At the PBE level, a two-dimensional crystal of InTaP2Br2 shows a lattice constant a of 3.736 Å, a lattice constant b of 6.886 Å, a mean distance to the nearest neighbour of 2.558 Å, a height between the outermost atoms of 3.182 Å and a mean distance from Ta to its 3 nearest neighbours of 2.408 Å. According to PBE, Al incorporated on the Hg sublattice (Al<sub>Hg</sub>) in Zn<sub>2</sub>HgS<sub>3</sub> in No. 186 (1 out of 6) has a lattice constant a of 3.948 Å, a lattice constant c of 19.61 Å, a mean distance from the doped site to its 4 nearest neighbours of 2.286 Å and a change in volume per atom of -0.632 %. According to PBEsol, AlZn<sub>2</sub>Zr in No. 123 has a lattice constant a of 4.004 Å and a lattice constant c of 4.047 Å. According to PBE, Ga incorporated on the Zn sublattice (Ga<sub>Zn</sub>) in ZnMgF<sub>4</sub> in No. 65 (1 out of 4) has a lattice constant a of 6.748 Å, a lattice constant b of 6.774 Å, a lattice constant c of 3.158 Å, a mean distance from the doped site to its 6 nearest neighbours of 2.132 Å and a change in volume per atom of 2.187 %.